| compound | case | theory | remark | result |
|---|---|---|---|---|
| an extra K atom in amorphous Ru50Ti50 | relaxed from the largest voids, mean over sites | DFT-r2SCAN | this method missed its lab check; a learned potential made the glass; the glass settled further at some sites; single hops understate the barrier to diffusion | minimum migration energy for one hop 1.04 eV |
| an extra Mg atom in amorphous Ta75Si25 | relaxed from the largest voids, mean over sites | RPBE on r2SCAN geometries | the same calculation in r2SCAN missed its lab check; a learned potential made the glass; other atoms move most in some hops; single hops understate the barrier to diffusion | minimum migration energy for one hop 0.98 eV; solution energy at the saddle point of the lowest-barrier hop, relative to bulk Mg 3.35 eV |
| gallium interstitial in amorphous Ta50N32O18 | atom relaxed after insertion at the largest voids, unweighted mean over sites | DFT-r2SCAN | this method missed its lab check; a learned potential made the glass; a lower path may be missing; single hops understate the barrier to diffusion | minimum migration energy for one hop 1.68 eV; solution energy at the saddle point of the lowest-barrier hop, relative to bulk Ga 2.40 eV |
| an extra Ga atom in amorphous Ni55W45 | relaxed from the largest voids, mean over sites | DFT-r2SCAN | this method missed its lab check; a learned potential made the glass; other atoms move most in some hops; single hops understate the barrier to diffusion | minimum migration energy for one hop 2.28 eV |
| an extra Pt atom in amorphous Cu50Zr50 | relaxed from the largest voids, mean over sites | RPBE on r2SCAN geometries | the same calculation in r2SCAN missed its lab check; a learned potential made the glass; other atoms move most in some hops; single hops understate the barrier to diffusion | minimum migration energy for one hop 0.83 eV |
| niobium interstitial in amorphous Ru72B28 | atom relaxed after insertion at the largest voids, unweighted mean over sites | PBEsol on r2SCAN geometries | the same calculation in r2SCAN missed its lab check; a learned potential made the glass; other atoms move most in some hops; single hops understate the barrier to diffusion | minimum migration energy for one hop 2.58 eV |
| titanium interstitial in amorphous Ru46W28N26 | atom relaxed after insertion at the largest voids, unweighted mean over sites | DFT-r2SCAN | this method missed its lab check; a learned potential made the glass; other atoms move most in some hops; some hops don't start from their lowest state; the glass settled further at some sites; single hops understate the barrier to diffusion | minimum migration energy for one hop 1.26 eV; solution energy at the saddle point of the lowest-barrier hop, relative to bulk Ti -0.50 eV |